W₂TlInO₂Br₈ in P1̄ by DFT-LDA (remark: doubtful: it includes the strain energy of another functional's geometry) -> energy of mixing from WTlOBr4 and WInOBr4 in the C2/m structure -1.562 meV/atom